Simulation summary

[DD-PBE0 on HSE06 geometries] GaAs, Taᵢ, charge +2, spin 3/2, about Td symmetry, nucleus: Ta with 4 Ga at 2.67 to 2.68 Å and 6 As at 2.84 Å, part of the defect and with the most spin (remark: transition-metal guests' couplings missed their lab check; much of the isotropic part may be the PAW potential's error; the PAW potential made test molecules' isotropic parts too large; the orbital term is left out, and may be large; the isotropic part lacks core polarization): isotropic ¹⁸¹Ta hyperfine coupling a = -180 MHz
[HSE06] ferroelectric orthorhombic HfO₂, nearest-neighbor Sr_Hf–Ta_Hf pair, charge -2, spin 1/2, about C1 symmetry, nucleus: Ta with 7 O at 1.90 to 2.30 Å, part of the defect and with the most spin (remark: transition-metal guests' couplings missed their lab check; much of the isotropic part may be the PAW potential's error; the PAW potential made test molecules' isotropic parts too large; the electron may be partly the host's own; the orbital term is left out, and may be large; the isotropic part lacks core polarization; in a test radical the isotropic part was over 25% off the all-electron value): isotropic ¹⁸¹Ta hyperfine coupling a = -487 MHz